orthorhombic Pt2 Y1 Zn3 (Immm, orthorhombic); r2SCAN meta-GGA; average Y Bader charge: 1.79 e; average Pt Bader charge: -1.34 e; average Zn Bader charge: 0.30 e
orthorhombic K1 Pd1 Rb1 S2 (Imm2, orthorhombic); r²SCAN+rVV10; average Rb Bader charge: 0.78 e; average K Bader charge: 0.80 e; average Pd Bader charge: 0.22 e; average S Bader charge: -0.90 e
rhombohedral Al7 La3 Pd2 (R$\bar{3}$m, rhombohedral); r2SCAN meta-GGA; average La Bader charge: 1.21 e; average Pd Bader charge: -2.17 e; average Al Bader charge: 0.10 e
inverse perovskite Sr$_3$GeO (Pnma, orthorhombic); r²SCAN+rVV10; average Sr Bader charge: 1.34 e; average Ge Bader charge: -2.46 e; average O Bader charge: -1.55 e
CrRh2 (I4/mmm); r2SCAN meta-GGA; average Cr Bader charge: 0.86 e; average Rh Bader charge: -0.43 e
triclinic CoAu$_3$(NH$_3$)$_6$(CN)$_6$·2H$_2$O (P$\bar{1}$, triclinic); r²SCAN+rVV10; average Co Bader charge: 1.31 e; average Au Bader charge: 0.32 e; average C Bader charge: 0.86 e; average O Bader charge: -1.22 e; average N Bader charge: -1.28 e; average H Bader charge: 0.47 e
monoclinic Br6 Li1 Re1 (C2/m, monoclinic); r²SCAN+rVV10; average Li Bader charge: 0.90 e; average Re Bader charge: 1.57 e; average Br Bader charge: -0.41 e
tetragonal Al1 Fe2 Ni9 (P4/mmm, tetragonal); r2SCAN meta-GGA; average Fe Bader charge: 0.53 e; average Ni Bader charge: -0.34 e; average Al Bader charge: 2.03 e
rhombohedral Au1 Cs3 K2 Sb2 (R$\bar{3}$m, rhombohedral); r²SCAN+rVV10; average Cs Bader charge: 0.68 e; average K Bader charge: 0.73 e; average Au Bader charge: -0.80 e; average Sb Bader charge: -1.35 e
triclinic F6 Mn1 V1 (P$\bar{1}$, triclinic); r²SCAN+U; average Mn Bader charge: 1.75 e; average V Bader charge: 2.45 e; average F Bader charge: -0.70 e
Rb2U2VSe6 (C2/m); r²SCAN+rVV10; average Rb Bader charge: 0.81 e; average U Bader charge: 1.93 e; average V Bader charge: 1.30 e; average Se Bader charge: -1.13 e
tetragonal As1 Pd5 Pt1 (P4/mmm, tetragonal); r2SCAN meta-GGA; average Pd Bader charge: 0.00 e; average Pt Bader charge: -0.31 e; average As Bader charge: 0.29 e